When O6SnSr2Zr (Amm2) is calculated with vdW-DF-C09, the direction-averaged hole mass mh (harmonic mean) is 1.348 m₀.